Relaxed structures from a DFT study of Ti substituting for Si at the Σ5 (310)[001] symmetric tilt grain boundary in fluorite NiSi2

They can include metastable forms and reference structures, such as a clean host or a free molecule. Learned potentials proposed many of the starting structures, and made any amorphous part.

A periodic cell (Ni56Si111Ti), relaxed in r2SCAN with the first 26 atoms held:
168
Lattice="5.3861 8.5162 0 -5.3861 8.5162 0 0 0 24.5604" pbc="T T T"
Ni -2.555 5.174 0.981
Ni 2.831 5.174 0.981
Si -3.897 9 1.099
Si 1.489 9.001 1.099
Si -1.43 9.138 1.162
Si 3.956 9.138 1.162
Ni 0.074 2.162 1.95
Ni 0.074 10.678 1.95
Ni -0.148 6.167 22.592
Ni -0.148 14.683 22.592
Si -3.992 10.443 22.722
Si 1.394 10.443 22.722
Si -1.388 10.543 22.737
Si 3.998 10.544 22.737
Si -1.474 4.523 23.595
Si -1.474 13.039 23.595
Si 1.407 4.787 23.678
Ni -2.56 8.873 23.684
Ni 2.826 8.874 23.684
Si 1.407 13.303 23.678
Ni -4.142 7.049 24.383
Si -1.248 7.027 24.362
Ni 1.244 7.049 24.383
Si 4.138 7.027 24.362
Si 0.133 2.947 24.469
Si 0.133 11.463 24.469
Si -3.942 6.653 2.03
Si 1.448 6.655 2.031
Si -1.289 6.661 2.139
Si 4.094 6.665 2.14
Si -1.28 4.001 2.624
Si 1.477 3.999 2.64
Si -1.279 12.515 2.633
Si 1.475 12.521 2.63
Ni -2.594 8.317 3.018
Ni 2.791 8.321 3.027
Ni 0.105 5.727 3.648
Si -3.954 10.03 3.68
Si -1.235 10.023 3.723
Si 1.426 10.029 3.687
Si 4.153 10.029 3.718
Ni 0.101 14.246 3.651
Ni -2.594 11.733 4.508
Ni 2.789 11.748 4.488
Si -3.956 7.424 4.586
Si -1.217 7.449 4.619
Si 1.423 7.425 4.589
Si 4.168 7.448 4.625
Si -1.246 4.89 5.32
Si 1.459 4.894 5.323
Si -1.254 13.408 5.322
Si 1.458 13.415 5.322
Ni 0.133 0.637 5.427
Ni 0.117 9.147 5.439
Si -1.243 2.345 6.178
Si -3.898 10.847 6.223
Si -1.246 10.853 6.213
Si 1.473 10.861 6.191
Ni -2.578 6.578 6.261
Ni 2.79 6.576 6.27
Ni 0.112 4.035 6.995
Ni 0.102 12.564 6.998
Si -3.903 8.3 7.1
Si -1.227 8.283 7.132
Si 1.451 8.281 7.115
Si 4.157 8.291 7.098
Si -1.228 5.705 7.923
Si 1.439 5.708 7.929
Ni -2.534 9.982 7.95
Ni 2.833 9.989 7.872
Si -1.232 14.23 7.925
Si 1.447 14.227 7.903
Si -1.228 3.188 8.704
Si 1.488 3.197 8.699
Si -1.209 11.71 8.743
Si 1.476 11.697 8.672
Ni 0.116 15.939 8.733
Ni 0.088 7.395 8.805
Ni -2.588 4.836 9.565
Ni 2.814 4.862 9.593
Si -3.921 9.123 9.61
Si 1.466 9.123 9.555
Si 4.157 9.175 9.71
Si -1.248 9.132 9.841
Ni 0.175 2.392 10.3
Ni 0.205 10.893 10.319
Si -3.973 6.526 10.45
Si 4.08 6.631 10.397
Si -1.355 6.594 10.471
Si 1.45 6.571 10.549
Si 1.527 3.998 11.318
Ni 2.735 8.252 11.273
Si 1.502 12.561 11.329
Si -1.372 3.804 11.405
Ni -2.812 8.183 11.43
Si -1.344 12.204 11.441
Si 1.544 10.129 11.991
Si -4.193 10.012 12.1
Ni 4.163 10.093 12.119
Si -0.025 5.597 12.238
Ni -0.963 9.834 12.205
Si -0.118 14.107 12.181
Ti 1.081 7.91 13.192
Ni -2.79 11.798 13.256
Ni 2.559 11.899 13.283
Si -4.003 7.91 13.445
Si -1.542 7.939 13.425
Si 3.794 8.057 13.36
Ni -0.102 14.881 14.224
Si -1.429 10.334 14.348
Si 3.938 10.395 14.33
Ni -0.203 6.166 14.358
Si 1.245 10.335 14.356
Si -4.09 10.356 14.435
Si -1.483 13.03 14.909
Si 1.258 13.027 14.918
Si -1.536 4.432 15.01
Si 1.271 4.466 14.951
Ni -2.793 8.69 15.315
Ni 2.582 8.725 15.269
Si 1.227 7.019 15.919
Ni -0.093 11.319 15.935
Ni -0.088 2.728 15.975
Si -4.17 6.986 16.004
Si -1.473 6.967 16.025
Si 3.937 7.019 15.961
Ni -2.84 5.273 16.837
Ni 2.596 5.303 16.776
Si -4.154 9.561 16.927
Si -1.411 9.607 16.861
Si 1.237 9.591 16.892
Si 3.949 9.566 16.864
Si -1.451 3.621 17.609
Si 1.266 3.624 17.608
Si 1.234 12.118 17.637
Si -1.446 12.154 17.602
Ni -0.11 7.886 17.701
Ni -0.119 16.38 17.726
Si -1.475 6.186 18.499
Si 1.264 6.196 18.465
Ni -2.761 10.463 18.548
Si -1.474 14.689 18.491
Si 1.242 14.692 18.518
Ni 2.617 10.455 18.551
Ni -0.091 4.491 19.273
Ni -0.112 12.988 19.304
Si -4.132 8.754 19.386
Si -1.424 8.757 19.396
Si 1.25 8.751 19.383
Si 3.954 8.756 19.4
Si -1.408 2.815 20.195
Si 1.262 2.831 20.192
Ni -2.81 7.077 20.21
Ni 2.572 7.072 20.202
Si -1.417 11.321 20.209
Si 1.258 11.338 20.2
Si 1.239 5.349 20.988
Si -1.445 5.359 20.971
Si -1.456 13.876 20.978
Si 1.24 13.862 20.997
Ni -0.042 1.123 21.054
Ni -0.043 9.631 21.06
Ni -2.785 12.216 21.844
Ni 2.61 12.216 21.837
Si -1.424 7.938 21.879
Si 3.963 7.939 21.874
Si -4.079 7.909 22.088
Si 1.306 7.905 22.084

A periodic cell (Ni56Si111Ti), relaxed in r2SCAN with the first 26 atoms held:
168
Lattice="5.3861 8.5162 0 -5.3861 8.5162 0 0 0 24.5604" pbc="T T T"
Ni -2.555 5.174 0.981
Ni 2.831 5.174 0.981
Si -3.897 9 1.099
Si 1.489 9.001 1.099
Si -1.43 9.138 1.162
Si 3.956 9.138 1.162
Ni 0.074 2.162 1.95
Ni 0.074 10.678 1.95
Ni -0.148 6.167 22.592
Ni -0.148 14.683 22.592
Si -3.992 10.443 22.722
Si 1.394 10.443 22.722
Si -1.388 10.543 22.737
Si 3.998 10.544 22.737
Si -1.474 4.523 23.595
Si -1.474 13.039 23.595
Si 1.407 4.787 23.678
Ni -2.56 8.873 23.684
Ni 2.826 8.874 23.684
Si 1.407 13.303 23.678
Ni -4.142 7.049 24.383
Si -1.248 7.027 24.362
Ni 1.244 7.049 24.383
Si 4.138 7.027 24.362
Si 0.133 2.947 24.469
Si 0.133 11.463 24.469
Si -3.953 6.648 2.031
Si 1.435 6.649 2.03
Si -1.303 6.667 2.141
Si 4.087 6.664 2.142
Si -1.291 3.993 2.628
Si 1.467 3.999 2.642
Si -1.293 12.511 2.638
Si 1.469 12.518 2.637
Ni -2.613 8.318 3.022
Ni 2.78 8.318 3.021
Ni 0.082 5.72 3.645
Si -3.975 10.024 3.699
Si -1.251 10.026 3.715
Si 1.414 10.021 3.688
Si 4.14 10.027 3.718
Ni 0.086 14.241 3.659
Ni -2.614 11.73 4.513
Ni 2.777 11.733 4.496
Si -3.984 7.429 4.59
Si -1.244 7.436 4.623
Si 1.403 7.417 4.58
Si 4.144 7.446 4.629
Si -1.271 4.887 5.327
Si 1.429 4.884 5.322
Si -1.273 13.402 5.33
Si 1.44 13.397 5.326
Ni 0.096 0.638 5.441
Ni 0.096 9.138 5.422
Si -1.274 2.341 6.213
Si 1.454 2.343 6.244
Si -1.272 10.84 6.208
Si 1.452 10.842 6.199
Ni -2.621 6.569 6.272
Ni 2.756 6.57 6.266
Ni 0.081 4.045 7.004
Ni 0.088 12.535 6.997
Si -3.948 8.29 7.107
Si -1.269 8.288 7.1
Si 1.419 8.28 7.108
Si 4.113 8.284 7.106
Si -1.263 5.7 7.935
Si 1.405 5.703 7.937
Ni -2.573 9.975 7.93
Ni 2.787 9.979 7.916
Si -1.262 14.204 7.905
Si 1.413 14.207 7.917
Si -1.232 3.18 8.733
Si -1.27 11.717 8.734
Si 1.438 11.692 8.71
Ni 0.059 15.911 8.742
Si 1.442 3.193 8.771
Ni 0.034 7.427 8.767
Ni -2.603 4.835 9.587
Ni 2.794 4.886 9.577
Si -3.954 9.088 9.592
Si 1.4 9.127 9.584
Si -1.312 9.135 9.789
Si 4.052 9.124 9.772
Ni 0.106 2.259 10.276
Ni 0.122 10.895 10.332
Si -3.982 6.528 10.442
Si 1.353 6.511 10.409
Si 4.04 6.665 10.386
Si -1.342 6.586 10.49
Si 1.54 12.453 11.321
Si -1.309 3.683 11.414
Ni -2.785 8.154 11.399
Ni 2.544 8.23 11.357
Si -1.593 12.155 11.377
Si -3.904 10.191 11.982
Si 0.032 5.448 12.134
Ni -1.289 9.989 12.094
Si 1.164 9.983 12.111
Ni 4.231 9.955 12.143
Si -0.013 14.021 12.136
Ti 2.797 5.693 12.408
Si -1.463 7.983 13.343
Ni 2.605 11.871 13.276
Si -4.015 7.95 13.364
Si 3.901 8.04 13.39
Ni -2.79 11.83 13.386
Si 1.463 7.897 13.451
Ni -0.001 6.328 14.188
Ni -0.134 14.84 14.181
Si -1.412 10.319 14.331
Si 3.964 10.385 14.32
Si -4.113 10.309 14.381
Si 1.317 10.402 14.432
Si -1.424 4.512 14.893
Si 1.306 4.487 14.928
Si 1.283 13.031 14.899
Si -1.465 13.001 14.96
Ni -2.786 8.644 15.273
Ni 2.616 8.743 15.309
Ni -0.064 2.779 15.933
Si -1.382 6.981 15.937
Ni -0.085 11.304 15.947
Si -4.162 6.971 15.96
Si 1.261 7.013 15.994
Si 3.971 7.02 15.972
Ni -2.763 5.289 16.753
Ni 2.615 5.301 16.788
Si -1.417 9.587 16.843
Si -4.122 9.576 16.887
Si 1.25 9.596 16.917
Si 3.992 9.611 16.878
Si -1.426 3.623 17.594
Si 1.283 3.623 17.608
Si -1.429 12.149 17.614
Si 1.288 12.142 17.605
Ni -0.099 7.888 17.701
Ni -0.088 16.397 17.704
Si -1.459 6.191 18.478
Si 1.28 6.197 18.486
Ni -2.752 10.459 18.541
Si -1.453 14.708 18.494
Si 1.293 14.709 18.476
Ni 2.634 10.463 18.559
Ni -0.081 4.492 19.267
Ni -0.067 13.011 19.273
Si -4.118 8.755 19.38
Si -1.416 8.758 19.391
Si 1.264 8.757 19.386
Si 3.973 8.755 19.395
Si -1.398 2.822 20.2
Si 1.271 2.828 20.186
Ni -2.798 7.077 20.205
Ni 2.583 7.076 20.208
Si -1.395 11.335 20.19
Si 1.275 11.347 20.198
Si -1.437 5.36 20.965
Si 1.246 5.35 20.991
Si -1.435 13.876 20.966
Si 1.252 13.87 20.994
Ni -0.035 1.123 21.051
Ni -0.037 9.641 21.053
Ni -2.771 12.217 21.831
Ni 2.615 12.22 21.841
Si -1.416 7.944 21.876
Si 3.969 7.944 21.877
Si -4.073 7.906 22.083
Si 1.311 7.907 22.084

A periodic cell (Ni56Si111Ti), relaxed in r2SCAN with the first 26 atoms held:
168
Lattice="5.3861 8.5162 0 -5.3861 8.5162 0 0 0 24.5604" pbc="T T T"
Ni -2.555 5.174 0.981
Ni 2.831 5.174 0.981
Si -3.897 9 1.099
Si 1.489 9.001 1.099
Si -1.43 9.138 1.162
Si 3.956 9.138 1.162
Ni 0.074 2.162 1.95
Ni 0.074 10.678 1.95
Ni -0.148 6.167 22.592
Ni -0.148 14.683 22.592
Si -3.992 10.443 22.722
Si 1.394 10.443 22.722
Si -1.388 10.543 22.737
Si 3.998 10.544 22.737
Si -1.474 4.523 23.595
Si -1.474 13.039 23.595
Si 1.407 4.787 23.678
Ni -2.56 8.873 23.684
Ni 2.826 8.874 23.684
Si 1.407 13.303 23.678
Ni -4.142 7.049 24.383
Si -1.248 7.027 24.362
Ni 1.244 7.049 24.383
Si 4.138 7.027 24.362
Si 0.133 2.947 24.469
Si 0.133 11.463 24.469
Si 1.434 6.649 2.032
Si -3.948 6.652 2.03
Si -1.3 6.665 2.143
Si 4.085 6.667 2.14
Si -1.289 3.995 2.633
Si 1.466 4.002 2.641
Si -1.292 12.512 2.632
Si 1.47 12.517 2.639
Ni -2.604 8.32 3.024
Ni 2.776 8.319 3.023
Ni 0.087 14.243 3.647
Ni 0.084 5.727 3.659
Si -3.973 10.023 3.692
Si -1.246 10.03 3.717
Si 1.413 10.026 3.691
Si 4.14 10.027 3.718
Ni -2.615 11.733 4.505
Ni 2.779 11.732 4.508
Si -3.98 7.426 4.586
Si -1.24 7.449 4.631
Si 1.401 7.429 4.589
Si 4.147 7.443 4.624
Si -1.271 4.887 5.335
Si 1.433 4.884 5.331
Si -1.272 13.406 5.315
Si 1.437 13.405 5.316
Ni 0.1 0.629 5.431
Ni 0.098 9.16 5.443
Si -1.269 2.326 6.21
Si 1.454 2.327 6.217
Si 1.467 10.85 6.219
Si -1.285 10.851 6.215
Ni -2.626 6.577 6.268
Ni 2.767 6.573 6.264
Ni 0.085 4.023 7.016
Ni 0.083 12.559 6.992
Si -3.963 8.29 7.126
Si -1.273 8.294 7.114
Si 1.437 8.287 7.111
Si 4.129 8.283 7.11
Si -1.265 5.693 7.905
Si 1.412 5.702 7.909
Ni -2.602 9.97 7.946
Ni 2.826 9.964 7.944
Si -1.248 14.232 7.907
Si 1.394 14.24 7.914
Si -1.225 3.163 8.75
Si 1.441 3.175 8.732
Si -1.246 11.69 8.704
Si 1.435 11.672 8.675
Ni 0.052 7.408 8.752
Ni 0.049 15.953 8.79
Ni -2.636 4.824 9.549
Ni 2.809 4.843 9.553
Si 1.433 9.099 9.6
Si -3.973 9.15 9.677
Si -1.313 9.133 9.795
Si 4.116 9.175 9.847
Ni 0.14 10.861 10.298
Ni 0.176 2.416 10.426
Si 1.457 6.549 10.405
Si -1.441 6.627 10.377
Si 4.028 6.617 10.446
Si -4.014 6.515 10.462
Si -1.537 3.78 11.306
Si 1.599 4.045 11.312
Si 1.413 12.503 11.308
Ni -2.811 8.155 11.394
Ni 2.609 8.2 11.411
Si -1.353 12.238 11.423
Si -0.095 5.769 12.065
Ni -1.229 9.972 12.113
Si 1.211 9.986 12.09
Ni 4.23 9.936 12.179
Si -0.114 14.112 12.206
Si -4.007 10.016 12.303
Ti -0.001 3.569 13.196
Ni 2.531 11.818 13.235
Ni -2.721 11.872 13.282
Si 1.438 7.867 13.439
Si -1.486 8.013 13.375
Si 3.914 7.98 13.398
Si -3.942 7.897 13.47
Ni -0.056 6.309 14.201
Si -1.451 10.362 14.339
Ni -0.058 14.837 14.254
Si 1.286 10.348 14.428
Si 3.925 10.311 14.374
Si -1.413 12.985 14.947
Si 1.284 13.014 14.923
Si 1.427 4.421 15.035
Si -1.547 4.539 14.986
Ni -2.716 8.673 15.285
Ni 2.588 8.68 15.307
Ni -0.134 2.814 15.959
Si -1.385 6.993 15.963
Si 1.243 6.961 15.988
Si 3.991 7.01 15.979
Si -4.131 7.054 15.996
Ni -0.05 11.289 15.966
Ni -2.784 5.315 16.799
Ni 2.638 5.299 16.805
Si -4.135 9.62 16.774
Si -1.414 9.6 16.857
Si 1.252 9.574 16.921
Si 3.993 9.61 16.858
Si -1.433 3.634 17.622
Si 1.263 3.612 17.594
Si -1.416 12.138 17.613
Si 1.287 12.143 17.624
Ni -0.088 7.87 17.714
Ni -0.097 16.417 17.712
Si -1.453 6.187 18.497
Si 1.288 6.182 18.498
Ni -2.76 10.469 18.535
Si -1.44 14.715 18.501
Si 1.269 14.724 18.49
Ni 2.632 10.459 18.559
Ni -0.074 4.491 19.29
Si -4.119 8.776 19.349
Ni -0.073 13.008 19.284
Si -1.423 8.763 19.382
Si 1.268 8.752 19.39
Si 3.973 8.761 19.4
Si -1.393 2.817 20.198
Si 1.273 2.824 20.189
Ni -2.806 7.083 20.201
Ni 2.59 7.073 20.211
Si -1.402 11.333 20.191
Si 1.269 11.343 20.197
Si 1.251 5.35 20.999
Si -1.441 5.365 20.97
Si -1.438 13.872 20.973
Si 1.252 13.871 20.997
Ni -0.031 1.121 21.055
Ni -0.042 9.636 21.051
Ni -2.771 12.214 21.837
Ni 2.615 12.217 21.836
Si -1.421 7.942 21.875
Si 3.973 7.944 21.877
Si -4.076 7.908 22.08
Si 1.31 7.905 22.083

A periodic cell (Ni56Si111Ti), relaxed in r2SCAN with the first 26 atoms held:
168
Lattice="5.3861 8.5162 0 -5.3861 8.5162 0 0 0 24.5604" pbc="T T T"
Ni -2.555 5.174 0.981
Ni 2.831 5.174 0.981
Si -3.897 9 1.099
Si 1.489 9.001 1.099
Si -1.43 9.138 1.162
Si 3.956 9.138 1.162
Ni 0.074 2.162 1.95
Ni 0.074 10.678 1.95
Ni -0.148 6.167 22.592
Ni -0.148 14.683 22.592
Si -3.992 10.443 22.722
Si 1.394 10.443 22.722
Si -1.388 10.543 22.737
Si 3.998 10.544 22.737
Si -1.474 4.523 23.595
Si -1.474 13.039 23.595
Si 1.407 4.787 23.678
Ni -2.56 8.873 23.684
Ni 2.826 8.874 23.684
Si 1.407 13.303 23.678
Ni -4.142 7.049 24.383
Si -1.248 7.027 24.362
Ni 1.244 7.049 24.383
Si 4.138 7.027 24.362
Si 0.133 2.947 24.469
Si 0.133 11.463 24.469
Si -3.955 6.646 2.03
Si 1.432 6.647 2.03
Si -1.302 6.665 2.141
Si 4.086 6.663 2.141
Si -1.294 3.992 2.633
Si 1.465 3.999 2.638
Si -1.295 12.508 2.632
Si 1.466 12.514 2.639
Ni -2.615 8.314 3.022
Ni 2.777 8.312 3.024
Ni 0.081 5.721 3.652
Si -3.981 10.014 3.696
Si -1.253 10.022 3.713
Si 1.409 10.016 3.691
Si 4.136 10.02 3.719
Ni 0.082 14.236 3.653
Ni -2.619 11.726 4.502
Ni 2.771 11.725 4.505
Si -3.988 7.418 4.587
Si -1.252 7.433 4.627
Si 1.401 7.416 4.588
Si 4.137 7.432 4.631
Si -1.279 4.881 5.323
Si 1.425 4.875 5.324
Si -1.28 13.395 5.323
Si 1.427 13.39 5.324
Ni 0.088 0.619 5.446
Ni 0.088 9.136 5.428
Si -1.287 2.318 6.213
Si 1.448 2.321 6.21
Si -1.284 10.833 6.204
Si 1.444 10.834 6.207
Ni -2.634 6.559 6.268
Ni 2.755 6.557 6.273
Ni 0.072 4.026 7.003
Ni 0.073 12.533 6.993
Si -3.973 8.261 7.124
Si -1.272 8.268 7.106
Si 1.41 8.264 7.111
Si 4.109 8.266 7.122
Si -1.277 5.69 7.921
Si 1.394 5.695 7.926
Ni 2.776 9.948 7.925
Ni -2.59 9.951 7.919
Si -1.276 14.189 7.922
Si 1.39 14.207 7.918
Si 1.431 3.146 8.689
Si -1.28 3.166 8.702
Si -1.258 11.675 8.716
Si 1.426 11.677 8.697
Ni 0.035 7.401 8.776
Ni 0.029 15.895 8.791
Ni -2.629 4.822 9.568
Ni 2.764 4.806 9.576
Si -3.974 9.088 9.595
Si 1.401 9.1 9.611
Si -1.31 9.14 9.802
Si 4.051 9.105 9.794
Ni 0.103 2.329 10.281
Ni 0.137 10.898 10.335
Si -1.395 6.593 10.444
Si -3.996 6.501 10.471
Si 1.373 6.49 10.46
Si 3.985 6.573 10.462
Si 1.422 3.963 11.271
Si 1.471 12.527 11.343
Si -1.408 3.731 11.386
Ni -2.813 8.178 11.39
Ni 2.55 8.151 11.415
Si -1.441 12.265 11.455
Si -4.2 9.987 12.075
Ni -1.209 9.974 12.106
Si 1.236 9.999 12.096
Ni 4.128 9.976 12.1
Si -0.131 5.566 12.194
Si -0.139 14.105 12.222
Ni -2.939 11.757 13.167
Ni 2.594 11.868 13.269
Si -3.902 7.933 13.443
Si 3.919 8.028 13.381
Si -1.462 8.061 13.384
Si 1.449 7.881 13.463
Ni -0.085 6.363 14.234
Ni 0.01 14.965 14.225
Si -1.448 10.39 14.318
Si 3.965 10.375 14.31
Si -4.108 10.331 14.432
Si 1.364 10.351 14.426
Ti -1.421 13.037 14.69
Si -1.454 4.526 14.917
Si 1.29 4.518 14.896
Si 1.316 13.044 14.927
Ni -2.739 8.746 15.324
Ni 2.643 8.706 15.309
Ni -0.089 2.801 15.931
Ni -0.024 11.28 15.912
Si -4.095 7.043 16.009
Si -1.399 7.025 15.985
Si 1.252 7.021 15.997
Si 4.002 6.992 15.962
Ni -2.757 5.308 16.783
Ni 2.609 5.314 16.753
Si -4.128 9.607 16.911
Si -1.366 9.617 16.879
Si 1.265 9.585 16.906
Si 3.995 9.61 16.87
Si -1.406 12.171 17.528
Si -1.426 3.636 17.609
Si 1.283 3.644 17.593
Si 1.293 12.147 17.604
Ni -0.085 7.887 17.727
Ni -0.084 16.411 17.714
Si -1.447 6.193 18.497
Si 1.294 6.191 18.481
Ni -2.742 10.487 18.535
Si -1.456 14.715 18.483
Si 1.288 14.714 18.485
Ni 2.64 10.465 18.552
Ni -0.071 4.492 19.277
Ni -0.079 13.012 19.259
Si -4.108 8.77 19.385
Si -1.415 8.77 19.395
Si 1.272 8.763 19.396
Si 3.976 8.761 19.399
Si -1.392 2.821 20.2
Si 1.28 2.835 20.189
Ni -2.798 7.083 20.207
Ni 2.59 7.079 20.21
Si -1.396 11.347 20.186
Si 1.271 11.352 20.187
Si -1.437 5.361 20.967
Si 1.253 5.353 20.995
Si -1.433 13.876 20.962
Si 1.247 13.871 20.987
Ni -0.029 1.127 21.055
Ni -0.038 9.648 21.055
Ni -2.768 12.219 21.838
Ni 2.613 12.22 21.835
Si -1.415 7.945 21.877
Si 3.974 7.945 21.878
Si -4.072 7.906 22.086
Si 1.311 7.908 22.082

A periodic cell (Ni56Si111Ti), relaxed in r2SCAN with the first 26 atoms held:
168
Lattice="5.3861 8.5162 0 -5.3861 8.5162 0 0 0 24.5604" pbc="T T T"
Ni -2.555 5.174 0.981
Ni 2.831 5.174 0.981
Si -3.897 9 1.099
Si 1.489 9.001 1.099
Si -1.43 9.138 1.162
Si 3.956 9.138 1.162
Ni 0.074 2.162 1.95
Ni 0.074 10.678 1.95
Ni -0.148 6.167 22.592
Ni -0.148 14.683 22.592
Si -3.992 10.443 22.722
Si 1.394 10.443 22.722
Si -1.388 10.543 22.737
Si 3.998 10.544 22.737
Si -1.474 4.523 23.595
Si -1.474 13.039 23.595
Si 1.407 4.787 23.678
Ni -2.56 8.873 23.684
Ni 2.826 8.874 23.684
Si 1.407 13.303 23.678
Ni -4.142 7.049 24.383
Si -1.248 7.027 24.362
Ni 1.244 7.049 24.383
Si 4.138 7.027 24.362
Si 0.133 2.947 24.469
Si 0.133 11.463 24.469
Si -3.96 6.646 2.029
Si 1.427 6.647 2.033
Si -1.307 6.668 2.142
Si 4.073 6.672 2.14
Si -1.298 3.995 2.628
Si 1.457 4.003 2.645
Si -1.301 12.508 2.634
Si 1.461 12.52 2.635
Ni -2.62 8.318 3.018
Ni 2.768 8.322 3.025
Ni 0.067 14.239 3.644
Ni 0.07 5.726 3.66
Si -3.984 10.018 3.701
Si -1.264 10.032 3.711
Si 1.402 10.024 3.694
Si 4.131 10.03 3.72
Ni -2.628 11.729 4.513
Ni 2.766 11.74 4.499
Si -4.005 7.426 4.577
Si -1.266 7.442 4.629
Si 1.385 7.43 4.586
Si 4.129 7.441 4.629
Si -1.291 4.893 5.338
Si 1.416 4.881 5.333
Si -1.295 13.41 5.321
Si 1.411 13.4 5.315
Ni 0.084 0.624 5.446
Ni 0.071 9.152 5.433
Si -1.288 2.333 6.205
Si 1.435 2.328 6.229
Si -1.298 10.846 6.221
Si 1.433 10.857 6.198
Ni -2.672 6.574 6.259
Ni 2.74 6.574 6.264
Ni 0.069 4.03 7.021
Ni 0.058 12.556 6.99
Si -3.989 8.286 7.148
Si -1.317 8.288 7.094
Si 1.394 8.278 7.108
Si 4.099 8.277 7.122
Si -1.306 5.693 7.899
Si 1.385 5.711 7.926
Ni 2.775 9.974 7.898
Si -1.29 14.221 7.922
Si 1.367 14.233 7.93
Ni -2.61 9.973 7.952
Si -1.269 3.168 8.739
Si 1.424 3.17 8.744
Ni -0.022 7.403 8.736
Si -1.27 11.708 8.72
Si 1.428 11.692 8.675
Ni 0.005 15.929 8.816
Si 1.34 9.107 9.546
Ni -2.64 4.839 9.559
Ni 2.767 4.854 9.582
Si -3.977 9.112 9.661
Si 4.016 9.149 9.778
Si -1.331 9.155 9.832
Ni 0.14 10.915 10.308
Ni 0.132 2.363 10.364
Si 1.323 6.478 10.417
Si -1.398 6.604 10.439
Si -4.021 6.508 10.477
Si 3.964 6.622 10.538
Ni 2.449 8.161 11.309
Si 1.469 12.539 11.332
Si -1.429 3.82 11.384
Si 1.492 3.943 11.389
Ni -2.813 8.157 11.425
Si -1.408 12.264 11.387
Si 1.344 10.053 12.041
Ni 3.831 10.097 11.952
Ni -1.131 9.982 12.126
Si 0.662 1.129 12.239
Si -0.106 5.599 12.19
Si -0.127 14.066 12.264
Ti 4.135 7.851 13.162
Ni 2.59 11.885 13.298
Si 1.485 7.892 13.418
Si -1.488 8.061 13.372
Ni -2.658 12.076 13.354
Si -3.945 7.78 13.484
Ni -0.072 6.383 14.231
Si 4.003 10.342 14.237
Si -1.423 10.42 14.307
Si -3.985 10.471 14.304
Si 1.301 10.346 14.395
Ni 0.09 14.668 14.38
Si -1.419 4.514 14.911
Si 1.337 4.569 14.918
Si 1.389 12.934 15.014
Si -1.379 13.017 15.043
Ni -2.761 8.744 15.282
Ni 2.662 8.706 15.255
Ni -0.042 2.812 15.883
Si 4.023 7.01 15.914
Si -4.052 7.004 16.046
Si -1.395 7.028 15.974
Si 1.282 7.018 15.989
Ni -0.043 11.232 15.982
Ni -2.698 5.291 16.832
Ni 2.635 5.321 16.81
Si 4.018 9.618 16.828
Si 1.3 9.547 16.897
Si -4.13 9.614 16.855
Si -1.388 9.584 16.876
Si -1.367 3.617 17.601
Si 1.293 3.637 17.592
Si -1.41 12.142 17.603
Si 1.317 12.138 17.612
Ni -0.071 7.87 17.723
Ni -0.07 16.414 17.698
Si -1.413 6.181 18.521
Si 1.297 6.184 18.502
Ni -2.755 10.469 18.536
Ni 2.667 10.462 18.536
Si -1.431 14.727 18.488
Si 1.306 14.711 18.491
Ni -0.045 4.471 19.297
Ni -0.062 13.012 19.267
Si -4.109 8.766 19.378
Si -1.41 8.762 19.384
Si 1.287 8.765 19.384
Si 3.991 8.757 19.389
Si -1.382 2.814 20.201
Si 1.289 2.818 20.2
Ni -2.791 7.083 20.209
Ni 2.598 7.085 20.211
Si -1.391 11.343 20.191
Si 1.289 11.344 20.179
Si -1.429 5.354 20.967
Si 1.265 5.354 21.002
Ni -0.032 9.645 21.044
Si -1.429 13.876 20.961
Si 1.258 13.87 20.996
Ni -0.028 1.117 21.059
Ni -2.761 12.217 21.84
Ni 2.618 12.215 21.835
Si -1.41 7.95 21.878
Si 3.977 7.945 21.88
Si -4.069 7.904 22.085
Si 1.315 7.908 22.083
